Calculated properties

crystal & case & functional & remark & relaxed vacancy–Sc nearest-neighbor distance [Å] & relaxed vacancy–N nearest-neighbor distance [Å] & relaxed vacancy–Al nearest-neighbor distance [Å] \\
\hline
wurtzite Al$_{0.67}$Sc$_{0.33}$N(0001) film sandwiched between two Pt(111) electrodes under short-circuit boundary conditions & 8 cation planes thick, ordered alloy with zigzag chains of the rarer cation, fcc Pt strained to fit the film, abrupt single-domain model, polarized from bottom to top, with one N vacancy in the layer of cation plane 2 from the bottom, one per 55 Å², neutral cell & r2SCAN+rVV10 & not checked against measurements & 2.10 & 2.62 & 1.84 \\